{"formula": "SOCl2 adsorbed on hydroxylated monoclinic ZrO2(-111) with 4.5 × 10¹⁴ bridging OH per cm²", "case": "coverage 0.75 per nm², intact", "xc": "r2SCAN+rVV10", "remark": "at best metastable, as a reacted form is lower in r2SCAN+rVV10", "shortest adsorbate–surface O–Zr distance [Å]": 2.44, "closest H···Cl hydrogen-bonding contact, surface O-H as donor [Å]": 2.52, "largest change in S–Cl bond distance upon adsorption [Å]": 0.041, "largest change in S–O bond distance upon adsorption [Å]": 0.024}